Calculated properties

A neutral Na vacancy (4-fold site) in anticotunnite Na2S (24-atom supercell, S-rich conditions) was studied in MACE-MPA-0 (machine-learned potential), where its energy of formation equals 0.39 eV.
A neutral Zn vacancy in trigonal Cd2HgZnS4 [No. 156] (32 atoms per supercell, pure elements as reference) was studied in PET-MAD-S 1.6+D3(BJ) (machine-learned potential), where its energy of formation equals 4.06 eV.
A neutral Se-on-Te antisite defect in a sheet of InGaSeTe (36 atoms per supercell, pure elements as reference) was studied in DFT-PBEsol, where its energy of formation equals -0.66 eV.
Within rSCAN, a neutral Sb vacancy (site 2 of 2) in trigonal ordered InP0.5Sb0.5 [No. 156] (32 atoms per supercell, pure elements as reference) (remark: doubtful: it includes the strain energy of another functional's geometry) is found to have an energy of formation of 1.97 eV.
Within DFT-PBEsol, a neutral Ge-on-Ga antisite defect in tetragonal Li2Ga2SiGe [No. 115] (24 atoms per supercell, pure elements as reference) is found to have an energy of formation of 0.80 eV.
Within PET-OMat-S (machine-learned potential), a neutral As-on-In antisite defect (site 1 of 2) in orthorhombic In3GaP2As2 [No. 38] (32 atoms per supercell, pure elements as reference) is found to have an energy of formation of 1.41 eV.
A neutral Li interstitial defect in tetragonal HfO2 [No. 137] (24-atom supercell, O-rich conditions) was studied in DFT-PBEsol, where its energy of formation equals 2.22 eV.
Neutral interstitial Cl in trigonal Mg3ICl5 [No. 157] (27 atoms per supercell, pure elements as reference) was studied in r2SCAN+D3(BJ), where its energy of formation equals 1.62 eV.
Within DFT-PBE, a neutral Ge vacancy (next to 2 S and 1 Se) in a sheet of Ge2SSe (32-atom cell, from the pure elements) is found to have an energy of formation of 1.07 eV.
A neutral Si vacancy in tetragonal Zn2SiO4 [No. 122] (28 atoms per supercell, pure elements as reference) was studied in PBE+D3 (remark: doubtful: it includes the strain energy of another functional's geometry), where its energy of formation equals 13.90 eV.
A neutral Se vacancy (next to 3 Nb) in hexagonal NbWSe4 [No. 187] (24 atoms per supercell, pure elements as reference) was studied in DFT-PBE (remark: doubtful: it includes the strain energy of another functional's geometry), where its energy of formation equals 1.99 eV.
A neutral Ba vacancy in tetragonal BaTiO3 [No. 99] (40 atoms per supercell, pure elements as reference) was studied in PET-OMat-S (machine-learned potential), where its energy of formation equals 7.93 eV.
A neutral O vacancy (6-fold site) in KBa3Ru2O9 [P63/mmc] (30-atom cell, from the pure elements) was studied in DFT-r2SCAN (remark: doubtful: it includes the strain energy of another functional's geometry), where its energy of formation equals 2.74 eV.
Within DFT-PBEsol, a neutral Ti vacancy in antiferrodistortive SrTiO3 (40 atoms per supercell, pure elements as reference) is found to have an energy of formation of 15.27 eV.
A neutral Sn-on-Ge antisite defect in rhombohedral Mg2SnGeO6 [No. 146] (40 atoms per supercell, pure elements as reference) was studied in PET-OMat-S+D3(BJ) (machine-learned potential), where its energy of formation equals 0.32 eV.
Within SevenNet-l3i5 (machine-learned potential), a neutral B interstitial defect in hcp Ru [No. 194] (36 atoms per supercell, pure elements as reference) is found to have an energy of formation of 0.80 eV.
A neutral C interstitial defect in monoclinic HfTa2Nb3N6 [No. 6] (24 atoms per supercell, pure elements as reference) was studied in rev-vdW-DF2 (remark: doubtful: it includes the strain energy of another functional's geometry), where its energy of formation equals 4.62 eV.
A neutral O interstitial defect in simple cubic Ge [No. 221] (32 atoms per supercell, pure elements as reference) was studied in DFT (LDA) (remark: doubtful), where its energy of formation equals 0.41 eV.
Neutral interstitial O in tetragonal WO3 [No. 123] (in-plane strain: +2% biaxial, plane: (001), cell size: 32 atoms, μ_O at the O-rich limit) was studied in DFT-PBEsol, where its energy of formation equals 3.41 eV.
Within DFT-PBEsol, a neutral Ba vacancy in BaIn4 [I4/mmm] (25-atom cell, Ba-rich) is found to have an energy of formation of 2.94 eV.
A neutral N-on-C antisite defect in orthorhombic Nb2CN [No. 44] (32 atoms per supercell, pure elements as reference) was studied in PET-OMat-S (machine-learned potential), where its energy of formation equals -2.03 eV.
Within vdW-DF-cx, a neutral Si-on-C antisite (site 5 of 5) in Si6C5Ge [Cm] (24-atom cell, from the pure elements) (remark: doubtful: it includes the strain energy of another functional's geometry) is found to have an energy of formation of 3.05 eV.
Within SevenNet-l3i5 (machine-learned potential), a neutral Si-on-Ge antisite (site 2 of 3) in Si4Ge3Sn [R3m] (32-atom cell, from the pure elements) is found to have an energy of formation of 0.04 eV.
Within DFT-PBEsol, a neutral N vacancy in tetragonal HfZrCN [No. 123] (32 atoms per supercell, pure elements as reference) is found to have an energy of formation of 3.76 eV.
A neutral S vacancy in MoSSe [Pnma] (24-atom cell, from the pure elements) was studied in optB88-vdW (remark: doubtful: it includes the strain energy of another functional's geometry), where its energy of formation equals 3.34 eV.
Within LAK, a neutral N interstitial defect in hexagonal WMo2C3 [No. 187] (24 atoms per supercell, pure elements as reference) (remark: doubtful: it includes the strain energy of another functional's geometry) is found to have an energy of formation of 4.46 eV.
A neutral Te-on-Sn antisite defect in rhombohedral SnTe [No. 166] (in-plane strain: +0.75% biaxial, plane: (0001), cell size: 32 atoms, μ_Te at the Te-rich limit) was studied in DFT (LDA), where its energy of formation equals 0.57 eV.
Within DFT-PBEsol, a neutral Ga-on-Li antisite defect (next to 7 Ga and 7 Li) in rhombohedral Li3Ga2 [No. 166] (35-atom supercell, Ga-rich conditions) is found to have an energy of formation of 0.08 eV.
A neutral H interstitial defect in orthorhombic NiB [No. 63] (24-atom supercell, B-rich conditions) was studied in DFT-PBEsol, where its energy of formation equals 1.37 eV.
A neutral Cl vacancy in rock-salt NaCl [Fm-3m] (32-atom cell, Na-rich) was studied in DFT-PBE, where its energy of formation equals 0.92 eV.
Within WC, a neutral Ge-on-Mg antisite defect (site 1 of 2) in rhombohedral Mg2GeSiO6 [No. 146] (40 atoms per supercell, pure elements as reference) (remark: doubtful: it includes the strain energy of another functional's geometry) is found to have an energy of formation of 5.03 eV.
A neutral C vacancy (site 1 of 6) in monoclinic PbSi5C6 [No. 6] (24 atoms per supercell, pure elements as reference) was studied in DFT-PBEsol, where its energy of formation equals 1.62 eV.